Simulation summary

1. LuS4Ta [C2/c]: r²SCAN average distance from the Ta site to its 6 nearest neighbors 2.462 Å